Computed values

[r2SCAN] am-InGaZnO4, Zn atom (bonded to 4 O; 3.62 Å from the defect) at interstitial H (charge -1; as H on metal; nearest metals Zn at 1.6 Å, Ga at 1.8 Å, Ga at 2.7 Å, In at 3.1 Å and Ga at 3.3 Å) (remark: such values missed their lab check; a learned potential made the glass; usually not the lowest form at this charge): quadrupole coupling C_Q of ⁶⁷Zn = 27.4 MHz, field-gradient asymmetry η = 0.38